Calculated properties

When trigonal MgDy2S3 (space group P-3m1) is calculated with GGA-PBEsol, the volume is 20 Å³/atom.

We ran r²SCAN on orthorhombic Zr2NbFe2 (space group Immm) and found that its volume is 17 Å³/atom.

When monoclinic Cd3ZnS2Te2 (space group Pm) is calculated with MACE-MPA-0 (machine-learned potential), the bulk modulus is 43 GPa.

We ran HSE on CsRbPdC2 (space group P3m1) and found that its calculated band gap is 2.6 eV.

When wurtzite magnesium selenide (-2.25% strain applied along the [11-20] axis) is calculated with HSE, the calculated band gap is 3.6 eV. As measured, unstrained MgSe (zinc blende, F-43m) has a band gap of 4.05 eV (300 K).

We ran GGA-PBEsol on monoclinic FePt2Pd6 (space group C2/m) and found that its lattice constant a is 8.623 Å, its lattice constant b is 3.864 Å, its lattice constant c is 8.177 Å, its density is 13.90 g/cm³, its mean distance to the nearest neighbour is 2.682 Å and its β of the conventional cell is 108.0 °.

When orthorhombic Ti6Co5Cu (space group Immm) is calculated with BEEF-vdW (remark: doubtful: it includes the strain energy of another functional's geometry), the energy of formation is -0.3 eV/atom.

When kotulskite (palladium monotelluride) (+1.12% [1-100]/[0001] shear strain) is calculated with HSE, the density of states within about 0.2 eV of the Fermi level is 0.359 states/eV per atom and the mean Fermi velocity is 7.215 10⁵ m/s.

We ran CHGNet 0.3.0+D3(BJ) (machine-learned potential) on monoclinic C10H2I2O2S2 (space group P2_1/c) (remark: without LO-TO splitting) and found that its top optical phonon is 3273 cm-1.

When SrCu2O4 (space group I41/a) is calculated with MACE-MPA-0 (machine-learned potential), the energy of formation is -1.4 eV/atom.

We ran PET-MAD-S 1.6 (machine-learned potential) on rhombohedral barium fluorosilicate (BaSiF6) (space group R-3) and found that its energy of formation is -3.8 eV/atom. As measured, BaSiF6 (R-3m) has a formation enthalpy of -3.824 eV/atom.

When tetragonal Mn4AgAl5 (space group P4/mmm) is calculated with GGA-PBEsol, the energy of formation is -0.2 eV/atom.